* CaMgSi2O6 [P-1], temperature: 1200: PET-MAD, by classical dynamics at 300 K linear thermal expansion at 300 K in dynamics under a universal potential 9.3 10⁻⁶/K
* YZrSi₂ [No. 11], temperature: 1200: PET-MAD, by classical dynamics at 300 K linear thermal expansion at 300 K in dynamics under a universal potential 10.7 10⁻⁶/K
* Ba₂PtAg [No. 11], temperature: 1600: PET-MAD, by classical dynamics at 300 K linear thermal expansion at 300 K in dynamics under a universal potential 19.6 10⁻⁶/K
* Nb₃NiSi₃ [No. 71], temperature: 1600: PET-MAD, by classical dynamics at 300 K linear thermal expansion at 300 K in dynamics under a universal potential 8.1 10⁻⁶/K